crystal  space group  case  experiment  theory  remark  result
AuGa2  Fm-3m  (111) surface, 3.5 Å film  bulk AuGa2 (CaF2 type, Fm-3m): band gap 0 eV (a metal, no gap)  DFT (LDA)  -  calculated electronic band gap 0.0 eV
ordered Hf$_{0.5}$Zr$_{0.25}$Ti$_{0.25}$Se$_2$  -  Cl at the Se position (Cl$_{\mathrm{Se}}$) (site 2 of 4) in a sheet, 1 out of 16  -  DFT-PBEsol  -  substitution energy E$_{sub}$ -0.9 eV
SrBe$_2$N$_2$  I4/mcm  (101) facet, 8.9 Å thick layer  -  r2SCAN+rVV10  -  electron affinity 1.8 eV
LaAs$_2$  P2$_1$/c  (010) facet, 3.4 Å thick layer  -  rev-vdW-DF2  doubtful  vacuum work function 3.6 eV
RbBrF2  R-3m  (11-20) surface, 4.6 Å film  -  DFT-HSE06  -  average distance from each atom to its closest neighbor 2.140 Å; film thickness (nucleus to nucleus) 2.542 Å; minimum interatomic distance 1.954 Å
ordered MgS$_{0.25}$Te$_{0.75}$  Pmm2  P at the S position (P$_{\mathrm{S}}$), 1 out of 4  -  BLYP  doubtful: it includes the strain energy of another functional's geometry  substitution energy E$_{sub}$ 2.7 eV
ordered In$_{2.5}$Al$_{0.5}$NAs$_2$  P3m1  neutral missing In atom (v$_{\mathrm{In}}$) (site 4 of 5), calculated in a cell of 36 atoms  -  DFT-r2SCAN  -  DOS within ~0.4 eV of E$_F$ 0.204 states/eV per atom
Sc2ZrO  P63/mmc  (11-20) surface, 6.3 Å film  -  DFT-PBEsol  -  vacuum work function 3.2 eV
Co$_2$Ni  I4$_1$/amd  (101) facet, 10.3 Å thick layer  -  DFT-r2SCAN  -  vacuum work function 4.5 eV
Cs2MnBr6  -  (111) film, about 12 Å thick (on the ordered crystal's own axes), with Rb for the outermost Cs  -  DFT-r2SCAN  -  electron affinity 5.6 eV
CdO  I4/m  (100) facet, 9.0 Å thick layer  CdO (Fm-3m): mean surface energy 0.5 J/m² (rough surface enthalpy from heat of dissolution of powder, heat of solution calorimetry)  MACE-MPA-0 (machine-learned potential)  -  surface formation energy 0.4 J m-2
Ga6P5Sb  Cm  (010) surface, 17.6 Å film  -  DFT-r2SCAN  -  calculated smallest direct gap 0.980 eV
Co2Pt2Ni7  C2/m  (110) surface, 9.7 Å film  -  optPBE-vdW  -  DOS within ~0.2 eV of E$_F$ 1.360 states/eV per atom; spin polarisation in the vicinity of the Fermi level -68.86 %; largest single-site spin moment (m$_{max}$) 1.980 Bohr magnetons
AgAlS2  P3m1  Fe substituting for Ag, 1 in 9  -  LDA+U  -  M$_{tot}$ per cell 3 Bohr magnetons; largest single-site spin moment (m$_{max}$) 2.980 Bohr magnetons
Rb$_4$Cd$_2$PbSn  Amm2  -  -  DFT-r2SCAN  -  elastic Debye temperature θ$_D$ 119.3 K
Nb$_2$CSb  R$\bar{3}$m  -  -  DFT-PBEsol  -  elastic Debye temperature θ$_D$ 330.4 K
KCuH$_2$  C2/m  (110) facet, 4.2 Å thick layer  -  DFT-r2SCAN  -  electron affinity 1.7 eV
FeZn$_2$  Cmcm  (001) facet, 8.4 Å thick layer  -  SevenNet-l3i5 (machine-learned potential)  -  surface formation energy 1.1 J m-2
BaAg$_2$BSe$_4$  I$\bar{4}$2m  (100) facet, 10.2 Å thick layer  -  DFT (LDA)  -  DOS within ~0.2 eV of E$_F$ 0.434 states/eV per atom
MoSi$_5$C$_6$  P3m1  neutral missing Si atom (v$_{\mathrm{Si}}$) (site 4 of 5), calculated in a cell of 48 atoms  -  DFT-HSE06  -  DOS within ~0.4 eV of E$_F$ 0.147 states/eV per atom
Hf$_3$Se  Cmcm  (010) facet, 10.2 Å thick layer  -  r2SCAN+SOC  -  vacuum work function 3.8 eV
Ti$_3$CuAl$_2$  P2/m  neutral Al-on-Cu antisite (Al$_{\mathrm{Cu}}$), calculated in a cell of 24 atoms  -  r2SCAN+D3(BJ)-ATM  -  DOS within ~0.4 eV of E$_F$ 0.853 states/eV per atom
CaLaCuTe$_3$  Cmcm  Li at the Cu position (Li$_{\mathrm{Cu}}$), 1 out of 6  -  DFT-PBEsol  -  substitution energy E$_{sub}$ -1.3 eV
PuPd$_2$  Fd$\bar{3}$m  -  -  DFT-r2SCAN  -  DOS within ~0.4 eV of E$_F$ 1.503 states/eV per atom; spin polarisation in the vicinity of the Fermi level 70.43 %; largest single-site spin moment (m$_{max}$) 5.375 Bohr magnetons
ordered BeGe$_{0.5}$Si$_{0.5}$P$_2$  I$\bar{4}$  Sb at the P position (Sb$_{\mathrm{P}}$), 1 out of 16  -  DFT-HSE06  -  calculated widest gap in the density of states around E$_F$ 1.332 eV; calculated electronic gap between occupied and empty levels 1.332 eV
K$_2$Li$_2$TiS$_4$  P1  -  -  M11  -  optical reflectance for 589 nm light 7.151 %; 589 nm refractive index 1.730; absorption index k at 589 nm 0.000; 193 nm refractive index 2.101; absorption index k at 193 nm 0.112
ordered NaLiMg$_{0.5}$Zn$_{0.5}$Te$_2$  Cm  -  -  DFT-HSE06  -  bulk modulus B 25 GPa
ordered Ge$_{0.5}$Si$_{0.5}$O$_2$  P222$_1$  neutral missing O atom (v$_{\mathrm{O}}$) (next to 2 Si), calculated in a cell of 24 atoms  -  DD-r2SCANH  -  calculated widest gap in the density of states around E$_F$ 8.062 eV; calculated electronic gap between occupied and empty levels 8.062 eV
ordered AuAl$_{0.5}$Ga$_{0.5}$S$_2$  I222  -  -  r2SCAN+D3(BJ)  -  V/N 21 Å³ per atom
FeCo$_5$  P4/mmm  (110) facet, 6.9 Å thick layer  -  DFT-r2SCAN  -  DOS within ~0.2 eV of E$_F$ 0.730 states/eV per atom; spin polarisation in the vicinity of the Fermi level -57.13 %; largest single-site spin moment (m$_{max}$) 3.069 Bohr magnetons
ZnCuAl$_4$O$_8$  F$\bar{4}$3m  -  -  AM05  -  DOS within ~0.4 eV of E$_F$ 0.247 states/eV per atom; spin polarisation in the vicinity of the Fermi level -74.91 %; largest single-site spin moment (m$_{max}$) 0.602 Bohr magnetons
ordered Sn$_6$Ge$_{0.5}$Si$_{0.5}$O$_8$  P3m1  neutral missing O atom (v$_{\mathrm{O}}$) (site 6 of 8), calculated in a cell of 30 atoms  -  HISS  -  calculated widest gap in the density of states around E$_F$ 1.453 eV; calculated electronic gap between occupied and empty levels 1.453 eV